Calculated properties

Calculations on zinc(II) oxide (F$\bar{4}$3m) with WC yield a total energy per atom referenced to the wurtzite (B4) structure of 7.06 meV atom⁻¹.
With LDA, we obtain for B1 silicon carbide (remark: doubtful: it includes the strain energy of another functional's geometry) a total energy per atom referenced to the wurtzite (B4) structure of 666.4 meV atom⁻¹.
Calculations on zinc-blende cadmium sulphide with PBE yield a total energy per atom referenced to the wurtzite (B4) structure of 1.10 meV atom⁻¹.
With PBEsol, we obtain for ZnTe (F-43m) a total energy per atom referenced to the wurtzite (B4) structure of -6.01 meV atom⁻¹.
With CHGNet 0.3.0 (machine-learned potential), we obtain for zinc-blende CdSe (F-43m) a total energy per atom referenced to the wurtzite (B4) structure of -0.14 meV atom⁻¹.
Calculations on zinc-blende beryllia with PBEsol yield a total energy per atom referenced to the wurtzite (B4) structure of 7.01 meV atom⁻¹.
Calculations on boron nitride (P$\bar{6}$m2) with LDA yield a total energy per atom referenced to the wurtzite (B4) structure of 44.75 meV atom⁻¹.
Calculations on sphalerite-type cadmium telluride with PBE yield a total energy per atom referenced to the wurtzite (B4) structure of -4.13 meV atom⁻¹.